Q: What does r2SCAN+rVV10 give for BiAsTeSe2 (space group R3m)?
A: The energy offset between the first and second valence bands is 1.04 eV.

Task: estimate the r²SCAN result for barytocalcite barium calcium carbonate.
Answer: energy offset between the first and second valence bands 0.12 eV

Task: estimate the r²SCAN result for V2ZnNa2O7 (space group P-421m).
Answer: energy offset between the first and second valence bands 0.00 eV

Task: estimate the r²SCAN result for pseudowollastonite (CaSiO3) (space group C2/c).
Answer: energy offset between the first and second valence bands 0.00 eV

Task: estimate the r²SCAN result for MgCa2N2 (space group P21/c).
Answer: energy offset between the first and second valence bands 0.05 eV

Q: What does r2SCAN+rVV10 give for C13H13BrF3NO5 (space group P-1)?
A: The energy offset between the first and second valence bands is 0.19 eV.

Q: What does r²SCAN give for AgKTeF6 (space group P3)?
A: The energy offset between the first and second valence bands is 0.12 eV.

Task: estimate the r2SCAN+rVV10 result for BiPoCl (space group P3m1).
Answer: energy offset between the first and second valence bands 0.24 eV